Simulation summary

crystal & space group & case & method & calculated band gap [eV] \\
\hline
monoclinic SnGeF$_4$ & P2$_1$ & - & PBE0 & 5.51 \\
orthorhombic NiCo$_2$Si$_6$ & Immm & (100) face, 7.6 Å film & DFT (r2SCAN) & 0.00 \\